First-principles data

Calculations on monoclinic Ge1 In1 Sb1 Si1 (Cc, No. 9) with r2SCAN meta-GGA yield a mass per unit volume of 5.08 g/cm³, an energy relative to competing phases of 130 meV atom⁻¹ and a cohesive energy (E_coh) of 3.36 eV atom⁻¹.
With r2SCAN meta-GGA, we obtain for orthorhombic Co1 La2 Ru1 (Amm2, No. 38) a mass per unit volume of 7.33 g/cm³, an energy relative to competing phases of 178 meV atom⁻¹, a cohesive energy (E_coh) of 4.78 eV atom⁻¹ and a Fermi-level density of states of 0.74 per eV per atom.
With r2SCAN meta-GGA, we obtain for rhombohedral Hf1 O8 Sn6 (R3̄, No. 148) a mass per unit volume of 5.90 g/cm³ and a cohesive energy (E_coh) of 5.04 eV atom⁻¹.
Calculations on In4Ga3O9(AsO4) (R-3) with r2SCAN meta-GGA yield a mass per unit volume of 6.29 g/cm³, an energy relative to competing phases of 103 meV atom⁻¹ and a cohesive energy (E_coh) of 4.52 eV atom⁻¹.
With r2SCAN meta-GGA, we obtain for Cu3Au-type Pt₃Cd a mass per unit volume of 18.05 g/cm³, an energy relative to competing phases of -8 meV atom⁻¹, a cohesive energy (E_coh) of 4.77 eV atom⁻¹ and a Fermi-level density of states of 0.99 per eV per atom.
Calculations on hexagonal Co1 Mo1 N2 (P6₃/mmc, No. 194) with r2SCAN meta-GGA yield a mass per unit volume of 7.96 g/cm³, an energy relative to competing phases of 102 meV atom⁻¹, a cohesive energy (E_coh) of 5.24 eV atom⁻¹ and a Fermi-level density of states of 0.01 per eV per atom.
With r2SCAN+rVV10, we obtain for KCuS (Pnma) a mass per unit volume of 2.61 g/cm³, an energy relative to competing phases of 24 meV atom⁻¹ and a cohesive energy (E_coh) of 3.54 eV atom⁻¹.
With r2SCAN+rVV10, we obtain for marcasite-type osmium ditelluride a mass per unit volume of 10.71 g/cm³, an energy relative to competing phases of -157 meV atom⁻¹ and a cohesive energy (E_coh) of 4.63 eV atom⁻¹.
Calculations on monoclinic Cu2 Se1 Si1 Te2 (Cc, No. 9) with r2SCAN+rVV10 yield a mass per unit volume of 5.69 g/cm³, an energy relative to competing phases of 65 meV atom⁻¹ and a cohesive energy (E_coh) of 3.59 eV atom⁻¹.
Calculations on tetragonal Al1 N4 V1 Zn2 (I4̄, No. 82) with r2SCAN meta-GGA yield a mass per unit volume of 4.93 g/cm³ and a cohesive energy (E_coh) of 4.64 eV atom⁻¹.
With r2SCAN meta-GGA, we obtain for triclinic Ag2 Al4 Bi1 Cu1 O12 (P1̄, No. 2) a mass per unit volume of 6.70 g/cm³, an energy relative to competing phases of 129 meV atom⁻¹ and a cohesive energy (E_coh) of 4.84 eV atom⁻¹.
Calculations on cubic Os1 S1 Se1 (P2₁3, No. 198) with r2SCAN+rVV10 yield a mass per unit volume of 10.29 g/cm³, an energy relative to competing phases of 19 meV atom⁻¹ and a cohesive energy (E_coh) of 5.18 eV atom⁻¹.
With r2SCAN+rVV10, we obtain for monoclinic Ge7 Ni22 S4 (Cm, No. 8) a mass per unit volume of 7.74 g/cm³, an energy relative to competing phases of 45 meV atom⁻¹, a cohesive energy (E_coh) of 4.79 eV atom⁻¹ and a Fermi-level density of states of 0.43 per eV per atom.
Calculations on B6N5 (C2/m) with r2SCAN meta-GGA yield a mass per unit volume of 2.10 g/cm³, an energy relative to competing phases of 118 meV atom⁻¹, a cohesive energy (E_coh) of 6.69 eV atom⁻¹ and a Fermi-level density of states of 0.03 per eV per atom.
With r2SCAN+rVV10, we obtain for orthorhombic In9 Li1 S12 Se4 Sn1 (Pmm2, No. 25) a mass per unit volume of 4.77 g/cm³, an energy relative to competing phases of 45 meV atom⁻¹ and a cohesive energy (E_coh) of 3.58 eV atom⁻¹.
With r2SCAN+rVV10, we obtain for tetragonal Ga1 K1 Te2 (I4/mcm, No. 140) a mass per unit volume of 4.80 g/cm³, an energy relative to competing phases of -54 meV atom⁻¹ and a cohesive energy (E_coh) of 3.08 eV atom⁻¹.
Calculations on Sn2Nb2O7 (Cc) with SCAN yield a mass per unit volume of 5.75 g/cm³.
Calculations on tetragonal As32 Ge1 Si8 Sn8 Zn15 (P4̄, No. 81) with r2SCANh yield a mass per unit volume of 5.11 g/cm³ and an energy relative to competing phases of 39 meV atom⁻¹.
Calculations on KCu3Ge4Si3S12 (P-43n) with r2SCAN+rVV10 yield a mass per unit volume of 3.43 g/cm³, an energy relative to competing phases of -3 meV atom⁻¹ and a cohesive energy (E_coh) of 4.14 eV atom⁻¹.
With r2SCAN meta-GGA, we obtain for Ni20GaSn2B6 (Fm-3m) a mass per unit volume of 8.83 g/cm³, an energy relative to competing phases of -11 meV atom⁻¹, a cohesive energy (E_coh) of 5.10 eV atom⁻¹ and a Fermi-level density of states of 0.55 per eV per atom.
With r2SCAN meta-GGA, we obtain for triclinic Ca2 O10 Pb1 Si2 Ti1 (P1̄, No. 2) a mass per unit volume of 4.68 g/cm³, an energy relative to competing phases of 19 meV atom⁻¹ and a cohesive energy (E_coh) of 5.92 eV atom⁻¹.
Calculations on CaYO2 (P4/mmm) with r2SCAN+rVV10 yield a mass per unit volume of 4.94 g/cm³, an energy relative to competing phases of 110 meV atom⁻¹, a cohesive energy (E_coh) of 6.23 eV atom⁻¹ and a Fermi-level density of states of 0.22 per eV per atom.
With r2SCAN meta-GGA, we obtain for trigonal BaNb₂O₆ (barium metaniobate) (P3̄1m, No. 162) a mass per unit volume of 4.95 g/cm³, an energy relative to competing phases of 16 meV atom⁻¹ and a cohesive energy (E_coh) of 6.65 eV atom⁻¹. As measured, BaNb2O6 (phase not stated) has a density of 5.44 g/cm³.
With r2SCAN+U+rVV10, we obtain for NaNi2CoO6 (Cm) a mass per unit volume of 4.42 g/cm³ and an energy relative to competing phases of 13 meV atom⁻¹.